Calculated properties

Crystal & Symmetry & Functional & Result \\
\hline
ScAlN2 (scandium aluminum nitride) & C2/m & PET-OMAD-S (machine-learned potential) & V/N 9.8 Å3/atom \\
CuZn5O6 & P-4m2 & SevenNet-l3i5 (machine-learned potential) & lowest zone-center optical phonon frequency (negative if imaginary) 60.28 cm⁻¹ \\